Calculated properties

HSE gives SrZnAsF (space group P4/nmm) a calculated band gap of 1.50 eV. r2SCAN+rVV10 gives Cu2ZnSiTe2Se2 (space group Fmm2) a crystallographic density Dx of 5.60 g/cm^3, an energy relative to competing phases of 46 meV per atom and a cohesive energy per atom of 3.45 eV atom⁻¹. r²SCAN predicts that NbO₄Sr₂ (space group I4/mmm, tetragonal) has a crystallographic density Dx of 5.40 g/cm^3, an energy relative to competing phases of 28 meV per atom, a cohesive energy per atom of 6.10 eV atom⁻¹ and a DOS at the Fermi level of 0.24 per eV per atom. HSE gives tetragonal tungsten trioxide (space group P4/nmm, tetragonal) a calculated band gap of 1.74 eV. In experiments on WO3 (P21/c), the band gap is 2.8 eV (n-type). r2SCAN+rVV10 predicts that Ag₅Ga (space group P6̄2m, hexagonal) has a crystallographic density Dx of 10.10 g/cm^3, an energy relative to competing phases of 13 meV per atom, a cohesive energy per atom of 3.15 eV atom⁻¹ and a DOS at the Fermi level of 0.23 per eV per atom. HSE predicts that Ge₂IrY₂ (space group C2/m, monoclinic) has a volume per atom of 20.6 A^3/atom. r²SCAN predicts that InNbO₃ (space group R3̄, rhombohedral) (gap: HSE06, wavelength: 589, thickness: 500) has a calculated Kane parameter Ep for the transition across the lowest direct bandgap of 0.00 eV. the study of a defect (r2SCAN+rVV10, against HSE06's band edges, with one trapped carrier's self-interaction removed) predicts that the P_Se defect in Cd₂MgSe₄Zn (space group I4̄, tetragonal) has a ΔHf of the defect at EF = E_VBM + Eg/2 in its most favorable growth limit of 1.08 eV. r2SCAN+rVV10 gives K₂Se₅Th₂ (space group Cmce, orthorhombic) a crystallographic density Dx of 5.92 g/cm^3, an energy relative to competing phases of 15 meV per atom and a cohesive energy per atom of 5.02 eV atom⁻¹. r2SCAN+rVV10 gives Gd2SiO5 (space group P21/c) a heat of formation of -3.63 eV atom⁻¹. r2SCAN+rVV10 predicts that Ge₁₅In₁₆OsTe₄₈ (space group P31m, trigonal) has a total magnetic moment per atom of 0.00 μB per atom. HSE06, as a correction to r2SCAN predicts that the (010) surface of MgNb2O6 (space group Pbcn) (remark: about 0.7 eV less on a face of like energy) has a depth of the HSE06 conduction band minimum below the vacuum level of 3.21 eV and an ionization energy I from DFT-HSE06 of 8.51 eV.